Computed values

NiAl (Pm-3m, no. 221), unsupported 2.23-nm-thick nanosheet with (110) faces, made, 11 monolayers, 300 K, transport along [1-10] by PBEsol on rescaled r²SCAN geometries (remark: not checked against measurements) → G<sub>ball</sub>/W (ΔE<sub>F</sub> = -0.2 eV) 25.6 G₀/nm, G<sub>ball</sub>/W (ΔE<sub>F</sub> = -0.1 eV) 26.5 G₀/nm, G<sub>ball</sub>/W (ΔE<sub>F</sub> = +0.1 eV) 26.1 G₀/nm, G<sub>ball</sub>/W (ΔE<sub>F</sub> = +0.2 eV) 26.1 G₀/nm
TiSi<sub>2</sub> (Fddd, no. 70), unsupported 1.07-nm-thick nanosheet with (001) faces, made, a < b < c setting, 5 atomic layers thick, ordered H adlayer on the top surface at 5.1 atoms/nm², T = 300 K, transport along [1-10] by DFT-r2SCAN (remark: not checked against measurements) → G<sub>ball</sub>/W (ΔE<sub>F</sub> = -0.2 eV) 5.56 G₀/nm, G<sub>ball</sub>/W (ΔE<sub>F</sub> = -0.1 eV) 4.89 G₀/nm, G<sub>ball</sub>/W (ΔE<sub>F</sub> = +0.1 eV) 4.87 G₀/nm, G<sub>ball</sub>/W (ΔE<sub>F</sub> = +0.2 eV) 6.08 G₀/nm
Ir (Fm-3m, no. 225), unsupported 3.11-nm-thick nanosheet with (111) faces, made, thickness: 14 atomic layers, top-side adsorbate: ordered H at 7.8 atoms/nm², temperature: 300 K, transport direction: [10-1] by PBEsol + non-self-consistent spin-orbit coupling on rescaled r²SCAN geometries (remark: not checked against measurements) → G<sub>ball</sub>/W (ΔE<sub>F</sub> = -0.2 eV) 54.0 G₀/nm, G<sub>ball</sub>/W (ΔE<sub>F</sub> = -0.1 eV) 54.7 G₀/nm, G<sub>ball</sub>/W (ΔE<sub>F</sub> = +0.1 eV) 54.6 G₀/nm, G<sub>ball</sub>/W (ΔE<sub>F</sub> = +0.2 eV) 53.0 G₀/nm
W (Im-3m), free-standing 0.73 nm thick (111) film, 8 atomic layers, 300 K, current along [1-21] by RPBE on rescaled r²SCAN geometries (remark: not checked against measurements; functionals differ widely on its moments) → ballistic conductance per unit width 6.48 G₀/nm, ballistic conductance per unit area 0.680 ×10¹⁵ S/m², per-area ballistic conductance ratio (G/A)/(G/A)_bulk 0.796, σ/σ<sub>bulk</sub> (same constant τ) 0.261, majority-spin ballistic conductance fraction G<sub>maj</sub>/(G<sub>maj</sub> + G<sub>min</sub>) 54 %
NiSi<sub>2</sub> (Fm-3m, no. 225), unsupported 1.26-nm-thick nanosheet with (100) faces, made, 9 atomic planes, both outermost planes Si, [001] transport at 300 K by RPBE on rescaled r²SCAN geometries (remark: not checked against measurements) → ballistic conductance per unit width 12.9 G₀/nm, ballistic conductance per unit area 0.781 ×10¹⁵ S/m², per-area ballistic conductance ratio (G/A)/(G/A)_bulk 1.37, σ/σ<sub>bulk</sub> (same constant τ) 1.33
Rh (Fm-3m), free-standing 0.76 nm thick (100) film, 4 atomic layers, with 6.9 O atoms/nm² adsorbed in an ordered layer on the top face, 300 K, current along [001] by RPBE on rescaled r²SCAN geometries (remark: not checked against measurements) → ballistic conductance per unit width 14.2 G₀/nm, ballistic conductance per unit area 1.43 ×10¹⁵ S/m², per-area ballistic conductance ratio (G/A)/(G/A)_bulk 0.615, σ/σ<sub>bulk</sub> (same constant τ) 0.347
Cu (Fm-3m, no. 225), unsupported 0.62-nm-thick nanosheet with (111) faces, made, thickness: 3 atomic layers, top-side adsorbate: ordered N at 9 atoms/nm², temperature: 300 K, transport direction: [1-21] by PBEsol on rescaled r²SCAN geometries (remark: not checked against measurements) → ballistic conductance per unit width 6.20 G₀/nm, ballistic conductance per unit area 0.779 ×10¹⁵ S/m², per-area ballistic conductance ratio (G/A)/(G/A)_bulk 0.685, σ/σ<sub>bulk</sub> (same constant τ) 0.359, G<sub>bal</sub>/G<sub>bal</sub>,clean along the same crystal direction 0.646
MoP (P-6m2, no. 187), unsupported 1.75-nm-thick nanosheet with (0001) faces, made, thickness 11 atomic layers, two Mo-terminated surfaces, plus an ordered top-side H adlayer, areal density 5.5 at./nm², T = 300 K, I ∥ [11-20] by PBEsol on rescaled r²SCAN geometries (remark: not checked against measurements) → G<sub>ball</sub>/W (ΔE<sub>F</sub> = -0.2 eV) 13.0 G₀/nm, G<sub>ball</sub>/W (ΔE<sub>F</sub> = -0.1 eV) 12.1 G₀/nm, G<sub>ball</sub>/W (ΔE<sub>F</sub> = +0.1 eV) 11.7 G₀/nm, G<sub>ball</sub>/W (ΔE<sub>F</sub> = +0.2 eV) 12.0 G₀/nm